Simulation summary

- ScInN₂ [No. 12]: DFT (PBEsol) formation energy -0.92 eV/atom
- RuIr₃Si₈ [No. 12]: rSCAN (remark: doubtful: it includes the strain energy of another functional's geometry) formation energy -0.43 eV/atom
- TiTaCo6 [P4/mmm]: DFT (PBE) (remark: doubtful: it includes the strain energy of another functional's geometry) formation energy -0.21 eV/atom
- ScInO₃ [No. 155]: DFT-LDA (remark: doubtful: it includes the strain energy of another functional's geometry) formation energy -2.89 eV/atom
- FeCo₃Ni [No. 160]: r2SCAN meta-GGA formation energy -0.01 eV/atom
- lanthanum aluminate (LaAlO₃) [No. 156]: r2SCAN meta-GGA formation energy -2.93 eV/atom; vs lab value: La2Al2O6 (R-3c): formation enthalpy -3588 kJ/mol, or -3.7185 eV/atom (298 K)
- RuNiGeSi [No. 11]: PET-OMat-S (machine-learned potential) formation energy -0.38 eV/atom
- RuCoNi₃Al₅ [No. 38]: PET-OMat-S (machine-learned potential) formation energy -0.65 eV/atom
- Na4Co2O5 [P21/c]: PBE+U formation energy -1.57 eV/atom
- Ir₂Ni₂SiGe₃ [No. 6]: r2SCAN meta-GGA (remark: doubtful: it includes the strain energy of another functional's geometry) formation energy -0.40 eV/atom
- KBa₆Sc [No. 187]: DFT (PBE) formation energy 0.23 eV/atom
- EuZnGe [No. 71]: DFT (PBEsol) formation energy -0.59 eV/atom
- TaNb₄CN₄ [No. 156]: DFT (PBEsol) (remark: doubtful: it includes the strain energy of another functional's geometry) formation energy -1.15 eV/atom
- TiHfNbN₃ [No. 156]: DFT (PBE) formation energy -1.48 eV/atom
- Hf₇NbN₈ [No. 12]: DFT (PBE) (remark: doubtful: it includes the strain energy of another functional's geometry) formation energy -1.65 eV/atom
- Ni4PdCuSn2 [R-3m]: r2SCAN meta-GGA (remark: doubtful: it includes the strain energy of another functional's geometry) formation energy -0.16 eV/atom
- Nb₃Te₄ [No. 176]: rSCAN (remark: doubtful: it includes the strain energy of another functional's geometry) formation energy -0.56 eV/atom
- Hf₂ZrSnS₈ [No. 121]: SevenNet-0+D3(BJ) (machine-learned potential) formation energy -1.30 eV/atom
- TiNbC [P3m1]: SevenNet-0 (machine-learned potential) formation energy -0.66 eV/atom
- InGa2Sb3 [P63mc]: PET-OMat-S (machine-learned potential) formation energy -0.11 eV/atom
- Mo₃TaS₈ [No. 187]: r2SCAN+rVV10 (remark: doubtful: it includes the strain energy of another functional's geometry) formation energy -1.09 eV/atom
- SnHfO3 [Pm-3m]: DFT (PBEsol) formation energy -2.50 eV/atom
- CoPtAl₂ [No. 123]: AM05 (remark: doubtful: it includes the strain energy of another functional's geometry) formation energy -0.76 eV/atom
- CoRu₂Ni [No. 156]: DFT (PBEsol) formation energy 0.12 eV/atom
- barium titanium sulfide (BaTiS₃) [No. 156]: DFT (PBEsol) formation energy -1.39 eV/atom
- AgNi₂Sn [No. 216]: SCAN formation energy 0.16 eV/atom
- K₂CdF₂I₂ [No. 123]: SevenNet-l3i5+D3(BJ) (machine-learned potential) formation energy -1.99 eV/atom
- InBPSb [R3m]: PBE+D3(BJ) formation energy 0.12 eV/atom
- Cd₂Zn₃S₄Se [No. 160]: DFT (PBE) formation energy -0.69 eV/atom
- LiPdSi₂ [No. 63]: MACE-MPA-0 (machine-learned potential) (remark: doubtful: it relaxed to a cell whose proportions differ from the given one's by over 8%) formation energy -0.33 eV/atom
- tantalum phosphide (TaP) [No. 186]: PET-MAD-S 1.6 (machine-learned potential) (remark: doubtful: it relaxed to a cell whose proportions differ from the given one's by over 8%) formation energy -0.13 eV/atom
- Te₃O₄ [No. 47]: PBE+D3(BJ) (remark: doubtful) formation energy -0.53 eV/atom